Simulation summary

a-SiO2 (4.1 Si-CH3/nm²), reaction BuSH → SBu* + H* (by S-H scission, opening one of the surface's Si-O bonds; BuSH = butanethiol), 1.45 nm² supercell, gas pressure 10 Pa by transition-state theory on rev-vdW-DF2//r2SCAN+rVV10 (remark: this method missed its lab check on sticking probabilities; may include the release of crowding strain; one patch of a glass that a learned potential made; the product can fall back, so it assumes a further step that takes 1 s; the slab may have a lower form) => log10(net TOF / s⁻¹) at 150 °C, without competing reactions -15.4, log10(net TOF / s⁻¹) at 250 °C, without competing reactions -15.2, log10(net TOF / s⁻¹) at 350 °C, without competing reactions -15.0, log10(net TOF / s⁻¹) at 450 °C, without competing reactions -14.9